Q: What does rev-vdW-DF2 give for MgPb3O4 (I4mm) (+2.25% biaxial strain in the (001) plane, other dimensions held)?
A: The average electron effective mass is 0.56 m_e.

Q: What does WC give for PbSi5N8 (R-3m)?
A: The theoretical energy band gap is 0.8 eV.

Task: estimate the RPBE result for a nanosheet of ordered MoSe0.5Te1.5 (-0.5% uniaxial strain in its plane, at right angles to a shortest lattice vector) (remark: doubtful).
Answer: VBM depth below vacuum 4.7 eV

Task: estimate the r²SCAN result for AuBr2Li (R-3m).
Answer: average electron effective mass 0.28 m_e

Q: What does PET-OMat-S (machine-learned potential) give for CoInSeTe (P3m1)?
A: The bulk modulus B is 32 GPa.

Q: What does GGA-PBEsol give for Li4TaBiV2O12 (R3) (+0.8% biaxial strain in the (0001) plane)?
A: The theoretical energy band gap is 1.4 eV.

Task: estimate the LDA result for Ni4Cu5Sn3 (P3m1).
Answer: E_f -0.1 eV/atom

Task: estimate the GGA-PBEsol result for LiNbO3-type GeO3Zn (R3c) (-2% biaxial strain in the (0001) plane).
Answer: reciprocal of the direction-averaged inverse hole effective mass 1.949 m_e, strain energy per atom 12.12 meV per atom and mean in-plane stress σ∥ (positive = tensile) -9.997 GPa

Q: What does GGA-PBE give for Cr3NSn (R-3m) (-1% biaxial strain in the (11-20) plane)?
A: The density of states within about 0.4 eV of the Fermi energy is 0.945 states/eV per atom, the highest spin magnetic moment among all atomic sites is 1.450 Bohr magnetons, the strain energy per atom is 2.690 meV per atom and the mean in-plane stress σ∥ (positive = tensile) is -3.369 GPa.

Task: estimate the GGA-PBEsol result for antifluorite K2O (Fm-3m) (+1.6% uniaxial strain along [111], other dimensions held).
Answer: minimum optical phonon frequency ω_min at the Γ point (imaginary modes negative) 152.4 1/cm, one-third of the trace of the high-frequency dielectric tensor 3.210, direction-averaged n(0) 1.792 and Δn (ne − no) -0.003

Task: estimate the r2SCAN+rVV10 result for SnSe (P63/mmc).
Answer: density of states within about 0.2 eV of the Fermi energy 0.156 states/eV per atom and Fermi velocity averaged over the Fermi surface 6.047 10⁵ m/s

Q: What does r2SCAN+rVV10 give for La2O6RuTi (P4/mmm) (remark: doubtful: it includes the strain energy of another functional's geometry)?
A: The E_f is -3.0 eV/atom.

Task: estimate the SevenNet-0 (machine-learned potential) result for Sr2HfRuO6 (P4/mmm) (at 10 GPa).
Answer: cell volume per atom 13 A^3/atom

Task: estimate the rigid-ion Morse (force field) result for ordered Mg0.5Zn0.5O (Pmc2_1) (+1.6% uniaxial strain along [100]).
Answer: minimum optical phonon frequency ω_min at the Γ point (imaginary modes negative) 100.7 1/cm

Q: What does LDA give for a sheet of InNbS3 (+0.75% biaxial strain in its plane) (remark: doubtful)?
A: The density of states within about 0.2 eV of the Fermi energy is 0.369 states/eV per atom.

Task: estimate the PET-OMat-S (machine-learned potential) result for NbO8Ti2V (Immm).
Answer: minimum optical phonon frequency ω_min at the Γ point (imaginary modes negative) -85.30 1/cm